With MACE-MPA-0 (machine-learned potential), we obtain for rhombohedral lithium lanthanum niobium oxide LiLa2NbO6 (R3) a heat of formation of -3.15 eV per atom.
Calculations on hexagonal zirconium oxide Zr3O (P6_322) with DFT-LDA (remark: doubtful: it includes the strain energy of another functional's geometry) yield a heat of formation of -1.62 eV per atom.
Calculations on trigonal BiAs5Se6Te3 (P3m1) with optB88-vdW (remark: doubtful: it includes the strain energy of another functional's geometry) yield a heat of formation of -0.03 eV per atom.
With r²SCAN, we obtain for orthorhombic La-Pt-Ni compound La2PtNi (Pmc2_1) a heat of formation of -0.78 eV per atom.
Calculations on trigonal Zr-Pd-Cu-Al compound Zr2PdCu3Al2 (P3m1) with GGA-PBEsol yield a heat of formation of -0.49 eV per atom.
Calculations on tetragonal V-W-Pd compound V5W3Pd4 (I4mm) (I4mm order with 33% unlike pairs) with AM05 (remark: doubtful: it includes the strain energy of another functional's geometry) yield a heat of formation of -0.08 eV per atom.
Calculations on Sn3S2Se2Te2 (P-3m1) (P3m1 order with 17% unlike pairs) with HSE06+D3(BJ) (remark: doubtful: it includes the strain energy of another functional's geometry) yield a heat of formation of -0.32 eV per atom.
Calculations on Cr2Ru5Rh5 (Pmmm) with MS2 (remark: doubtful: it includes the strain energy of another functional's geometry) yield a heat of formation of 0.09 eV per atom.